Computed values

Compound & Case & Theory & Remark & Result \\
\hline
(101) face of α-cristobalite (SiO$_2$) bearing 4.9 single silanol groups per square nanometer & reaction O-[C3H9Si]* + HfCl4 → O-HfCl3* + [C3H9Si]Cl at a full inhibitor layer of (dimethylamino)trimethylsilane (bound by SiMe3(NMe2) + H* → SiC3H9* + C2H7N; 2.5 per nm²), A = 1.63 nm² per cell & optB88-vdW//r2SCAN+rVV10 & not checked against measurements & apparent barrier (transition state vs. separated reactants) 1.03 eV; reaction energy from the separated reactants to the separated products -0.17 eV \\
clean W(110) & bis(cyclopentadienyl)dihydridomolybdenum adsorbed on a full inhibitor layer of aniline (bound by aniline → C6H6N* + ½ H2; 2.7 per nm²), less one molecule per cell,, surface cell area 1.48 nm², p = 10 Pa & transition-state theory on r2SCAN+rVV10 & not checked against measurements; with estimated vibrations & log10(equilibrium coverage) of the molecularly adsorbed species at 250 °C, as a fraction of sites and with reactions neglected 0.0 \\
clean Cu(111) & reaction [C6H5N]H* + Al(iBu)3 → [C6H5N]Al(iBu)2* + isobutane (Al(iBu)3 = triisobutylaluminium) at a full inhibitor layer of aniline (bound by aniline → C6H6N* + ½ H2; 5.4 per nm²), less one molecule per cell,, A = 1.48 nm² per cell & optB88-vdW//r2SCAN+rVV10 & not checked against measurements; a lower path may exist; from a constrained structure, not a true saddle & apparent barrier (transition state vs. separated reactants) 2.67 eV; E$_a$ from the adsorbed state 3.63 eV \\
O-precovered Ru(0001) (θ = 0.25 ML, hcp hollows, 2×2 structure) & reaction MoCl5 → MoCl4* + Cl*, A = 1.01 nm² per cell & r2SCAN+rVV10 & this method missed its lab check on barriers & E$_a$ from the adsorbed state 0.04 eV; apparent barrier (transition state vs. separated reactants) -4.21 eV \\
amorphous HfO2 with 6.7 OH per nm² & reaction O-H* + HfCl4 → O-HfCl3* + HCl at a full inhibitor layer of methanethiol (bound by MeSH + OH* → CH3S* + H2O; 3.3 per nm²), less one molecule per cell,, 1.19 nm² cell & ωB97M-V//r2SCAN+rVV10 & not checked against measurements; one patch of a glass that a learned potential made & reaction energy from the separated reactants to the separated products -0.61 eV \\
pristine TiN(100) & reaction Mo(CO)6 → Mo(CO)5* + CO* at a full inhibitor layer of butanoic acid (bound by nPrCOOH → C4H7O2* + ½ H2; 5.6 per nm²), less one molecule per cell,, surface cell area 1.78 nm², p = 10 Pa & transition-state theory on optB88-vdW//r2SCAN+rVV10 & not checked against measurements; a product has no bond to the surface, and might desorb; from a constrained structure, not a true saddle; the product can fall back, so it assumes a further step that takes 1 s; with estimated vibrations & log10 of net reaction events per site per second at 150 °C, disregarding competing reactions -22.0; log10 of net reaction events per site per second at 250 °C, disregarding competing reactions -20.8; log10 of net reaction events per site per second at 350 °C, disregarding competing reactions -20.0 \\
clean Mo(110) & reaction HfCp2Me2 → C12H15Hf* + H* (by C-H scission; HfCp2Me2 = bis(cyclopentadienyl)dimethylhafnium), surface cell area 1.12 nm², p = 10 Pa & transition-state theory on optB88-vdW//r2SCAN+rVV10 & r2SCAN+rVV10 missed its lab check on sticking probabilities; a lower path may exist; other bonds change too; the adsorbed molecule has a nearly broken bond; the saddle may be that of another motion; with estimated vibrations & log10 of net reaction events per site per second at 150 °C, disregarding competing reactions 3.2; log10 of net reaction events per site per second at 250 °C, disregarding competing reactions 4.0; log10 of net reaction events per site per second at 350 °C, disregarding competing reactions 4.0; log10 of net reaction events per site per second at 450 °C, disregarding competing reactions 3.4 \\
bare amorphous Al$_2$O$_3$ substrate & reaction Ru(tmm)(CO)3 → RuC7H6O3* (in which its C bonds to the surface's O; Ru(tmm)(CO)3 = tricarbonyl(trimethylenemethane)ruthenium), surface cell area 1.11 nm², p = 10 Pa & transition-state theory on optB88-vdW//r2SCAN+rVV10 & r2SCAN+rVV10 missed its lab check on sticking probabilities; one patch of a glass that a learned potential made; the adsorbed molecule has a nearly broken bond; with estimated vibrations & common logarithm of the forward reaction rate coefficient (per second, from the adsorbed state) at 250 °C 5.4 \\